[TASK on r2SCAN geometries] GaN (hexagonal, P63mc) with 2.78% Si occupancy on the N site (1.2×10²¹ cm⁻³), periodically repeated neutral dopants, lattice constants fixed at the undoped r2SCAN values, no SOC (remark: not checked against measurements): CBM shift upon doping, with host-core alignment = 0.112 eV, unfolded spectral weight of the conduction band minimum = 93 %, Si character at the bottom of the conduction band = 0.8 %, conduction band edge spin splitting (minority minus majority) = 0.018 eV
[HSE06 on r2SCAN geometries] R3m InGaZnO4 with 25% of the Ga atoms replaced by B (3.1×10²¹ cm⁻³), crystal with Ga and Zn in separate layers, periodic array of neutral dopants, at the undoped r2SCAN lattice, site symmetry 3m, no spin-orbit coupling (remark: not checked against measurements): CBM shift upon doping, with host-core alignment = -0.087 eV, unfolded spectral weight of the conduction band minimum = 81 %, B character at the bottom of the conduction band = 2.6 %
[HSE06 on r2SCAN geometries] R3m InGaZnO4 with 25% of the Zn atoms replaced by Ti (3.1×10²¹ cm⁻³), host crystal with unmixed Ga and Zn layers at its undoped r2SCAN lattice constants, regularly spaced neutral dopants, without spin-orbit effects (remark: not checked against measurements; dopant states pin the Fermi level, so the carrier count is an estimate): CBM shift upon doping, with host-core alignment = -0.253 eV, unfolded spectral weight of the conduction band minimum = 97 %, Ti character at the bottom of the conduction band = 1.1 %, conduction band edge spin splitting (minority minus majority) = 0.014 eV
[LAK on r2SCAN+rVV10 geometries] hexagonal 2H-MoSe2 (P63/mmc) with Se sites 1.56% occupied by N (5.0×10²⁰ dopants/cm³), bulk layered material, ordered neutral dopants, lattice constants fixed at pristine r2SCAN+rVV10 values, SOC neglected (remark: not checked against measurements; its carriers are neither clearly free nor bound): CBM shift upon doping, with host-core alignment = 0.048 eV, unfolded spectral weight of the conduction band minimum = 93 %, N character at the bottom of the conduction band = 0.2 %, conduction band edge spin splitting (minority minus majority) = 0.018 eV
[HSE06 on r2SCAN geometries] In-doped 4H-SiC (P6₃mc, 1.0×10²¹ cm⁻³, 2.08% of Si sites substituted), neutral impurity under periodic boundary conditions, hexagonal-layer site surrounded by 4 C, site-symmetry group 3m, cell held at the undoped r2SCAN lattice, without spin-orbit coupling (remark: not checked against measurements; another form is close in energy, and other methods may prefer it; its carriers are neither clearly free nor bound): CBM shift upon doping, with host-core alignment = 0.073 eV, unfolded spectral weight of the conduction band minimum = 97 %, In character at the bottom of the conduction band = 1.2 %, conduction band edge spin splitting (minority minus majority) = 0.006 eV
[HSE06 on r2SCAN geometries] InGaZnO4 (R3m) with Si on 25% of the Zn sites (3.1×10²¹ cm⁻³), crystal with Ga and Zn in separate layers, periodic array of neutral dopants, at the undoped r2SCAN lattice, no spin-orbit coupling (remark: not checked against measurements): CBM shift upon doping, with host-core alignment = -0.682 eV, unfolded spectral weight of the conduction band minimum = 95 %, Si character at the bottom of the conduction band = 1.6 %
[HSE06 on r2SCAN geometries] 3C-SiC:In (F-43m, [In] = 1.5×10²¹ cm⁻³, 3.12% of Si sites), periodically repeated neutral dopants, lattice constants fixed at the undoped r2SCAN values, no SOC (remark: not checked against measurements; its carriers are neither clearly free nor bound): CBM shift upon doping, with host-core alignment = 0.105 eV, unfolded spectral weight of the conduction band minimum = 96 %, In character at the bottom of the conduction band = 3.2 %, conduction band edge spin splitting (minority minus majority) = 0.005 eV
[r2SCAN] 3C-SiC:Sb (F-43m, [Sb] = 1.8×10²¹ cm⁻³, 3.7% of C sites), periodically repeated neutral dopants, lattice constants fixed at the undoped r2SCAN values, no SOC (remark: not checked against measurements): CBM shift upon doping, with host-core alignment = -0.180 eV, unfolded spectral weight of the conduction band minimum = 94 %, Sb character at the bottom of the conduction band = 5.5 %
[TASK on r2SCAN geometries] InGaZnO4 (R3m) with Se on 2.78% of the O sites (1.4×10²¹ cm⁻³), crystal with Ga and Zn in separate layers, periodic array of neutral dopants, site beside 1 Ga and 3 Zn, at the undoped r2SCAN lattice, site symmetry m, no spin-orbit coupling (remark: not checked against measurements; another form is close in energy, and other methods may prefer it): CBM shift upon doping, with host-core alignment = 0.067 eV, unfolded spectral weight of the conduction band minimum = 97 %, Se character at the bottom of the conduction band = 1.2 %
[r2SCAN] Ge-substituted 3C-SiC (F-43m, 0.926% of the C sublattice, dopant concentration 4.5×10²⁰ cm⁻³), periodically repeated neutral dopants, lattice constants fixed at the undoped r2SCAN values, no SOC (remark: not checked against measurements): CBM shift upon doping, with host-core alignment = -0.008 eV, unfolded spectral weight of the conduction band minimum = 99 %, Ge character at the bottom of the conduction band = 0.9 %
[TASK on r2SCAN geometries] GaN (hexagonal, P63mc) with 6.25% Cd occupancy on the Ga site (2.7×10²¹ cm⁻³), periodically repeated neutral dopants, lattice constants fixed at the undoped r2SCAN values, no SOC (remark: not checked against measurements; its carriers are neither clearly free nor bound): CBM shift upon doping, with host-core alignment = 0.011 eV, unfolded spectral weight of the conduction band minimum = 99 %, Cd character at the bottom of the conduction band = 3.1 %, conduction band edge spin splitting (minority minus majority) = 0.039 eV
[r2SCAN on r2SCAN+rVV10 geometries] hexagonal MoTe2 (2H, P63/mmc) with 6.25% P occupancy of the Te site (1.6×10²¹ P atoms/cm³), bulk layered material, ordered neutral dopants, lattice constants fixed at pristine r2SCAN+rVV10 values, SOC neglected (remark: not checked against measurements; its carriers are neither clearly free nor bound): CBM shift upon doping, with host-core alignment = 0.089 eV, unfolded spectral weight of the conduction band minimum = 90 %, P character at the bottom of the conduction band = 0.8 %
[TASK on r2SCAN geometries] 4H-SiC (P63mc) with Sb on 1.56% of the C sites (7.6×10²⁰ cm⁻³), periodic array of neutral dopants, site beside 4 Si (hexagonal), at the undoped r2SCAN lattice, site symmetry 3m, no spin-orbit coupling (remark: not checked against measurements; another form is close in energy, and other methods may prefer it): CBM shift upon doping, with host-core alignment = -0.114 eV, unfolded spectral weight of the conduction band minimum = 91 %, Sb character at the bottom of the conduction band = 2.8 %
[HSE06 on r2SCAN geometries] ZnO (hexagonal, P63mc) with 2.78% Se occupancy on the O site (1.2×10²¹ cm⁻³), periodically repeated neutral dopants, lattice constants fixed at the undoped r2SCAN values, no SOC (remark: not checked against measurements): CBM shift upon doping, with host-core alignment = 0.082 eV, unfolded spectral weight of the conduction band minimum = 97 %, Se character at the bottom of the conduction band = 1.4 %
[HSE06 on r2SCAN geometries] 3C-SiC (F-43m) with B on 3.12% of the C sites (1.5×10²¹ cm⁻³), periodic array of neutral dopants, at the undoped r2SCAN lattice, no spin-orbit coupling (remark: not checked against measurements; its carriers are neither clearly free nor bound): CBM shift upon doping, with host-core alignment = 0.067 eV, unfolded spectral weight of the conduction band minimum = 99 %, B character at the bottom of the conduction band = 1.1 %, conduction band edge spin splitting (minority minus majority) = 0.005 eV
[LAK on r2SCAN geometries] 3C-SiC (F-43m) with Ga on 3.7% of the C sites (1.8×10²¹ cm⁻³), periodic array of neutral dopants, at the undoped r2SCAN lattice, no spin-orbit coupling (remark: not checked against measurements): CBM shift upon doping, with host-core alignment = 0.011 eV, unfolded spectral weight of the conduction band minimum = 95 %, Ga character at the bottom of the conduction band = 4.2 %, conduction band edge spin splitting (minority minus majority) = 0.017 eV
[r2SCAN] Ga-doped 4H-SiC (P6₃mc, 1.0×10²¹ cm⁻³, 2.08% of C sites substituted), neutral impurity under periodic boundary conditions, hexagonal-layer site surrounded by 4 Si, site-symmetry group 3m, cell held at the undoped r2SCAN lattice, without spin-orbit coupling (remark: not checked against measurements; another form is close in energy, and other methods may prefer it): CBM shift upon doping, with host-core alignment = 0.009 eV, unfolded spectral weight of the conduction band minimum = 96 %, Ga character at the bottom of the conduction band = 2.5 %, conduction band edge spin splitting (minority minus majority) = 0.010 eV
[HSE06 on r2SCAN geometries] R3m InGaZnO4 with 25% of the Zn atoms replaced by Ta (3.1×10²¹ cm⁻³), crystalline, Ga and Zn in distinct layers, ordered neutral dopants, lattice constants fixed at pristine r2SCAN values, dopant site symmetry m, SOC neglected (remark: not checked against measurements; another form is close in energy, and other methods may prefer it): CBM shift upon doping, with host-core alignment = -0.617 eV, unfolded spectral weight of the conduction band minimum = 97 %, Ta character at the bottom of the conduction band = 2.3 %, conduction band edge spin splitting (minority minus majority) = 0.095 eV
[TASK on r2SCAN+rVV10 geometries] hexagonal 2H-MoTe2 (P63/mmc) with Te sites 2.08% occupied by P (5.4×10²⁰ dopants/cm³), bulk layered material, ordered neutral dopants, lattice constants fixed at pristine r2SCAN+rVV10 values, SOC neglected (remark: not checked against measurements; its carriers are neither clearly free nor bound): CBM shift upon doping, with host-core alignment = 0.035 eV, unfolded spectral weight of the conduction band minimum = 96 %, P character at the bottom of the conduction band = 0.2 %, conduction band edge spin splitting (minority minus majority) = 0.020 eV
[LAK on r2SCAN geometries] 3C-SiC:N (F-43m, [N] = 3.0×10²¹ cm⁻³, 6.25% of Si sites), ordered doping, neutral 3m-symmetry centers, lattice parameters constrained to undoped r2SCAN values, excluding spin-orbit coupling (remark: not checked against measurements): CBM shift upon doping, with host-core alignment = 0.243 eV, unfolded spectral weight of the conduction band minimum = 83 %, N character at the bottom of the conduction band = 2.8 %, conduction band edge spin splitting (minority minus majority) = -0.045 eV
[HSE06 on r2SCAN geometries] 3C-SiC (F-43m) with Al on 3.12% of the C sites (1.5×10²¹ cm⁻³), periodic array of neutral dopants, at the undoped r2SCAN lattice, no spin-orbit coupling (remark: not checked against measurements): CBM shift upon doping, with host-core alignment = 0.029 eV, unfolded spectral weight of the conduction band minimum = 96 %, Al character at the bottom of the conduction band = 2.8 %, conduction band edge spin splitting (minority minus majority) = 0.017 eV
[HSE06 on r2SCAN geometries] 3C-SiC:Ga (F-43m, [Ga] = 1.5×10²¹ cm⁻³, 3.12% of C sites), periodically repeated neutral dopants, lattice constants fixed at the undoped r2SCAN values, no SOC (remark: not checked against measurements): CBM shift upon doping, with host-core alignment = 0.036 eV, unfolded spectral weight of the conduction band minimum = 96 %, Ga character at the bottom of the conduction band = 3.2 %, conduction band edge spin splitting (minority minus majority) = 0.012 eV
[r2SCAN] In-substituted 3C-SiC (F-43m, 0.926% of the Si sublattice, dopant concentration 4.5×10²⁰ cm⁻³), periodically repeated neutral dopants, lattice constants fixed at the undoped r2SCAN values, no SOC (remark: not checked against measurements; its carriers are neither clearly free nor bound): CBM shift upon doping, with host-core alignment = 0.034 eV, unfolded spectral weight of the conduction band minimum = 98 %, In character at the bottom of the conduction band = 0.8 %, conduction band edge spin splitting (minority minus majority) = 0.000 eV
[TASK on r2SCAN+rVV10 geometries] hexagonal 2H-WSe2 (P63/mmc) with Se sites 2.08% occupied by N (6.7×10²⁰ dopants/cm³), bulk layered material, ordered neutral dopants, lattice constants fixed at pristine r2SCAN+rVV10 values, SOC neglected (remark: not checked against measurements; its carriers are neither clearly free nor bound): CBM shift upon doping, with host-core alignment = 0.068 eV, unfolded spectral weight of the conduction band minimum = 92 %, N character at the bottom of the conduction band = 0.3 %, conduction band edge spin splitting (minority minus majority) = 0.011 eV